| compound | space group | system | method | remark | electron effective mass m* [m_0] | lab value |
|---|---|---|---|---|---|---|
| YLuSi2O7 | C2/m, #12 | - | revTPSS | - | 0.47 | - |
| Ta3SbO10 | Pm, #6 | - | PBE+U | - | 0.97 | - |
| Ga2PAs | P3m1, #156 | +4.5% biaxial strain in the (0001) plane, other dimensions held | DFT (PBEsol) | - | 0.03 | - |
| ScGaO3 | R3c | on the lattice of ScAlO3 | DFT (PBE) | doubtful | 0.57 | - |
| anatase hafnium oxide | - | +1% biaxial strain in the (001) plane, other dimensions held | r2SCAN meta-GGA | - | 0.62 | - |
| tungsten trioxide (WO3) | Cmcm, #63 | +3.6% uniaxial strain along [001], other dimensions held | DFT (PBE) | - | 0.34 | unstrained WO3 (P21/c): electron mass 0.9 m_e (298 K, approximate value) |
| LiMn2N2F2 | Cm | -0.5% biaxial strain in the (001) plane | PBE+U | not the ground state; doubtful | 0.97 | - |
| Si3Ge3N8 | Cc, #9 | +1.8% shear strain between [001] and [010] | r²SCAN+rVV10 | - | 0.38 | - |
| MgGe2ZrO5 | P3m1 | +0.75% biaxial strain in the (0001) plane | r2SCAN meta-GGA | doubtful | 0.68 | - |
| GaAl4P5 | Imm2, #44 | - | SCAN | doubtful | 0.33 | - |
| Zn5S3SeTe | C222_1, #20 | - | vdW-DF-cx | - | 0.13 | - |
| InAl2Sb3 | P1 | +1.5% uniaxial strain along [001] | r²SCAN+D3(BJ)-ATM | doubtful | 0.18 | - |
| InGa7Se7S | P3m1, #156 | - | PBE+D3(BJ) | - | 0.12 | - |
| AgLiTa2O6 | Cmmm | at 12 GPa | DFT (PBE) | - | 0.40 | - |
| titanium orthosilicate (TiSiO4) | P2/c, #13 | at 4 GPa | rVV10 | doubtful | 2.26 | - |
| Suzuki phase Na6CdCl8 | - | - | DFT (PBEsol) | - | 0.47 | - |